{"formula": "bare Cu(111) surface", "case": "reaction Zr(NMe2)4 → C8H23N4Zr* + H* (by C-H scission; Zr(NMe2)4 = tetrakis(dimethylamido)zirconium), 0.88 nm² cell", "xc": "RPBE//r2SCAN+rVV10", "remark": "r2SCAN+rVV10 missed its lab check on barriers; crowded by its periodic images", "activation energy E_a referenced to the adsorbed state [eV]": 0.56, "E_TS − E(separated reactants) [eV]": 2.10}
{"formula": "2×1-reconstructed Si₀.₅Ge₀.₅(100) surface, one Cl per dimer atom", "case": "etch step (*Si)SiCl3 → *SiCl + SiCl2(g) (SiCl2 leaving; once the site has reacted with 2 HCl), 1.22 nm² cell", "xc": "rev-vdW-DF2//r2SCAN+rVV10", "remark": "r2SCAN+rVV10 missed its lab check on barriers; includes the strain of a crowded layer; one random arrangement of the alloy", "activation barrier [eV]": 1.35, "backward barrier from the adsorbed product state [eV]": 0.54}
{"formula": "Ge(100)-(2×1):OH,H with one OH and one H per dimer and the OH groups aligned along one side of the row", "case": "reaction O-H* + WF6 → O-WF5* + HF (first ligand exchange), 1.28 nm² cell", "xc": "RPBE//r2SCAN+rVV10", "remark": "r2SCAN+rVV10 missed its lab check on barriers", "E_a (relative to the adsorbed state) [eV]": 0.66, "saddle-point energy relative to the separated reactants [eV]": 1.06, "backward barrier from the adsorbed products [eV]": 1.35, "overall kinetic barrier for reaction and desorption (largest cumulative climb between any state and a later one) [eV]": 1.06}
{"formula": "amorphous InGaZnO₄ slab with an areal density of 6.9 OH per nm²", "case": "etch step *Ga + *OH + HF(g) + NH3(g) → *Ga-F + H2O(g) + NH3(g) (HF turning OH into H2O, with NH3 as the proton's relay, with its F going to Ga), 1.16 nm² cell", "xc": "ωB97M-V//r2SCAN+rVV10", "remark": "not checked against measurements; a higher saddle may lie on the way; one patch of a glass that a learned potential made; the saddle covers only a later part of the step; the surface is metastable, as it has a lower form", "E_a from the initial state of the path [eV]": 0.24, "transition-state energy vs. reactants at infinite separation [eV]": -1.55, "overall barrier height with desorption, max(E_j − E_i) for state j after state i [eV]": 1.45}
{"formula": "otherwise clean GaN(10-10)", "case": "reaction NH3(g) + H* → NH2* + H2(g) (exchange with a surface group; the molecule's H atom bonds to the surface group's H atom, and the rest of the molecule stays on the surface) at a surface Ga atom, 1.32 nm² cell", "xc": "r2SCAN+rVV10", "remark": "not checked against measurements", "E_a (relative to the adsorbed state) [eV]": 1.87, "saddle-point energy relative to the separated reactants [eV]": 0.14, "backward barrier from the adsorbed products [eV]": 0.55}
{"formula": "monoclinic HfO₂(1̄11) ALD starting surface with 2.3 terminal hydroxyls and 2.3 bridging hydroxyls (OH) per nm²", "case": "reaction O-H* + HfI4 → O-HfI3* + HI (first ligand exchange), 1.31 nm² cell", "xc": "HSE06-D3(BJ)//r2SCAN+rVV10", "remark": "r2SCAN+rVV10 missed its lab check on barriers; a higher saddle may lie on the way; a lower path may exist; other bonds change too", "E_a (relative to the adsorbed state) [eV]": 1.34, "overall kinetic barrier for reaction and desorption (largest cumulative climb between any state and a later one) [eV]": 1.63}
{"formula": "clean (100) surface of TiN", "case": "reaction SiMe2(nBu)(NMe2) → C8H20NSi* + H* (by C-H scission, with the H going to the surface's N; SiMe2(nBu)(NMe2) = butyl(dimethylamino)dimethylsilane), 1.16 nm² cell", "xc": "optB88-vdW//r2SCAN+rVV10", "remark": "r2SCAN+rVV10 missed its lab check on barriers; crowded by its periodic images", "activation energy E_a referenced to the adsorbed state [eV]": 1.24, "E_TS − E(separated reactants) [eV]": -0.27}
{"formula": "α-cristobalite SiO₂(101) with single silanols (one OH per surface Si) at 4.9 per nm²", "case": "reaction O-H* + SiMe3(OMe) + MeNH2 → O-SiMe3* + MeOH + MeNH2 (first ligand exchange), 1.63 nm² cell", "xc": "r2SCAN+rVV10", "remark": "this method missed its lab check on barriers; the saddle may be that of another motion", "E_a (relative to the adsorbed state) [eV]": 1.14, "saddle-point energy relative to the separated reactants [eV]": -0.54, "backward barrier from the adsorbed products [eV]": 1.03, "overall kinetic barrier for reaction and desorption (largest cumulative climb between any state and a later one) [eV]": 1.45}